DFT results

At the r2SCAN on HSE06 geometries level, Sc(Hf)–W(Hf) in m-hafnium oxide (charge 0, spin 1/2, about C1 symmetry, nucleus: O with 1 W at 1.98 Å, 1 Hf at 2.06 Å and 1 Sc at 2.09 Å, 1.98 Å from the atom with the most spin) (remark: in a test radical the isotropic part was over 25% off the all-electron value) shows an isotropic ¹⁷O hyperfine coupling a of -2.21 MHz and an axial ¹⁷O hyperfine coupling b (A∥ = a + 2b) of -4.37 MHz.

At the DD-PBE0 on HSE06 geometries level, W(Hf)–Hᵢ in ordered Hf₀.₅Zr₀.₅O₂ [#7] (polar orthorhombic phase, Hf and Zr in alternate (001) planes, charge 0, spin 1/2, about C1 symmetry, nucleus: O with 1 Hf at 2.10 Å, 1 H at 2.11 Å, 2 Zr at 2.15 to 2.26 Å and 1 W at 2.22 Å, 2.22 Å from the atom with the most spin) shows an isotropic ¹⁷O hyperfine coupling a of 4.55 MHz, an axial ¹⁷O hyperfine coupling b (A∥ = a + 2b) of -2.35 MHz, a quadrupole coupling eQVzz/h of ¹⁷O of -3.51 MHz and a net spin on the atom (in its Voronoi cell) of 0.015 electrons.

At the HSE06 level, C(O)–Fe(Ga) in β-gallium oxide (charge +1, spin 2, on the Ga site with 6 O at a mean 2.00 Å and the O site with 3 Ga at a mean 1.87 Å, about Cs symmetry, nucleus: O with 3 Ga at 1.83 to 2.08 Å and 1 Fe at 2.10 Å, 2.1 Å from the atom with the most spin, mean of 2 alike) (remark: may be spin-contaminated) shows an isotropic ¹⁷O hyperfine coupling a of -10.2 MHz, an axial ¹⁷O hyperfine coupling b (A∥ = a + 2b) of -2.30 MHz, a quadrupole coupling eQVzz/h of ¹⁷O of -2.61 MHz, a field-gradient asymmetry η of 0.22, a net spin on the atom (in its Voronoi cell) of 0.043 electrons and a net s spin on the atom (in its PAW sphere) of 0.005 electrons.

According to r2SCAN on HSE06 geometries, Hf(Zr)–La(Zr) in baddeleyite (zirconia) (charge 0, spin 1/2, about C1 symmetry, nucleus: O with 3 Zr at 2.06 to 2.16 Å, 4.96 Å from the atom with the most spin) (remark: a lower, rearranged state exists; in a test radical the isotropic part was over 25% off the all-electron value) has an isotropic ¹⁷O hyperfine coupling a of -3.04 MHz and an axial ¹⁷O hyperfine coupling b (A∥ = a + 2b) of -3.16 MHz.

At the DD-PBE0 on HSE06 geometries level, a P(Si) center in ZrSiO₄ (zirconium silicate) [#141] (charge -2, spin 1/2, about C1 symmetry, nucleus: O with 2 Zr at 1.92 to 2.02 Å, 2.67 Å from the atom with the most spin) (remark: this charge is never the stable one) shows an isotropic ¹⁷O hyperfine coupling a of -27.2 MHz, an axial ¹⁷O hyperfine coupling b (A∥ = a + 2b) of -2.26 MHz, a quadrupole coupling eQVzz/h of ¹⁷O of 1.31 MHz and a net spin on the atom (in its Voronoi cell) of 0.029 electrons.

At the HSE06 level, interstitial O next to interstitial O in cubic Y2O3 [Ia-3] (charge +1, spin 1/2, about C1 symmetry, nucleus: O with 1 O at 1.46 Å and 3 Y at 2.22 to 2.37 Å, part of the defect, 3.72 Å from the atom with the most spin) shows an isotropic ¹⁷O hyperfine coupling a of 0.17 MHz, an axial ¹⁷O hyperfine coupling b (A∥ = a + 2b) of -0.26 MHz, a quadrupole coupling eQVzz/h of ¹⁷O of -18.9 MHz, a field-gradient asymmetry η of 0.02 and a net spin on the atom (in its Voronoi cell) of 0.000 electrons.

At the DD-PBE0 on HSE06 geometries level, F(O)–V(O) in rutile germanium dioxide (charge 0, spin 1/2, about C2v symmetry, nucleus: O with 3 Ge at 1.87 to 1.98 Å, 1.98 Å from the atom with the most spin, mean of 2 alike) shows an isotropic ¹⁷O hyperfine coupling a of -16.8 MHz, an axial ¹⁷O hyperfine coupling b (A∥ = a + 2b) of -1.93 MHz, a quadrupole coupling eQVzz/h of ¹⁷O of 8.20 MHz and a net spin on the atom (in its Voronoi cell) of 0.011 electrons.

According to PBEsol on HSE06 geometries, a Pd(Ti) center in tetragonal strontium titanate (charge -1, spin 1/2, about C1 symmetry, nucleus: O with 1 Ti at 1.93 Å, 1 Pd at 2.00 Å and 4 Sr at 2.65 to 2.83 Å, 2.0 Å from the atom with the most spin) (remark: some of the distortion may be the host's own) has an isotropic ¹⁷O hyperfine coupling a of -17.8 MHz, an axial ¹⁷O hyperfine coupling b (A∥ = a + 2b) of -4.18 MHz, a quadrupole coupling eQVzz/h of ¹⁷O of -5.62 MHz and a net spin on the atom (in its Voronoi cell) of 0.024 electrons.

At the HSE06 level, F(O)–F(O) in rutile (titanium dioxide) (charge +1, spin 1/2, about C1 symmetry, nucleus: O with 3 Ti at 1.88 to 2.03 Å, 2.03 Å from the atom with the most spin) (remark: this charge is never the stable one) shows an isotropic ¹⁷O hyperfine coupling a of 6.07 MHz, an axial ¹⁷O hyperfine coupling b (A∥ = a + 2b) of -2.64 MHz, a net spin on the atom (in its Voronoi cell) of 0.014 electrons, a net s spin on the atom (in its PAW sphere) of -0.001 electrons and a net p spin on the atom (in its PAW sphere) of -0.009 electrons.

According to HSE06, a Co(Hf) center in zircon-type hafnium silicate (charge 0, spin 5/2, about Cs symmetry, nucleus: O with 1 Si at 1.63 Å, 1 Co at 2.08 Å and 1 Hf at 2.25 Å, 2.08 Å from the atom with the most spin, mean of 2 alike) has an isotropic ¹⁷O hyperfine coupling a of -16.7 MHz, an axial ¹⁷O hyperfine coupling b (A∥ = a + 2b) of -2.58 MHz, a quadrupole coupling eQVzz/h of ¹⁷O of -3.99 MHz, a field-gradient asymmetry η of 0.84, a net spin on the atom (in its Voronoi cell) of 0.103 electrons and a net s spin on the atom (in its PAW sphere) of 0.010 electrons.

At the PBEsol on HSE06 geometries level, Al(Si)–Kᵢ in alpha-quartz silica [#154] (charge +1, spin 1/2, about C1 symmetry, nucleus: O with 1 Si at 1.63 Å, 1 Al at 1.75 Å and 1 K at 2.87 Å, 2.37 Å from the atom with the most spin) (remark: HSE06, which gave the structure, may spread the hole too far) shows an isotropic ¹⁷O hyperfine coupling a of -17.2 MHz, an axial ¹⁷O hyperfine coupling b (A∥ = a + 2b) of -49.5 MHz, a quadrupole coupling eQVzz/h of ¹⁷O of 4.97 MHz and a net spin on the atom (in its Voronoi cell) of 0.316 electrons.

According to DD-PBE0 on HSE06 geometries, Mg(Al)–Cuᵢ in α-alumina (charge +1, spin 1/2, about C1 symmetry, nucleus: O with 4 Al at 1.91 to 2.11 Å and 1 Cu at 1.96 Å, 1.96 Å from the atom with the most spin) has an isotropic ¹⁷O hyperfine coupling a of -31.5 MHz, an axial ¹⁷O hyperfine coupling b (A∥ = a + 2b) of -12.1 MHz, a quadrupole coupling eQVzz/h of ¹⁷O of 2.05 MHz and a net spin on the atom (in its Voronoi cell) of 0.060 electrons.